Computed values

PBE0-D3(BJ)/SMD//B3LYP-D4 with 12 explicit outer waters run on aqueous equilibrium [Hf(OH)2(H2O)6]²⁺ + HSO4⁻ + H⁺ ⇌ [Hf(SO4)(H2O)7]²⁺ + H2O, ligand, in any protonation state: sulfate (remark: not checked against measurements, and ωB97M-V/SMD's mean absolute error on binding constants is 1.8 log units) finished: log10 of the equilibrium constant at 25 °C = 8.1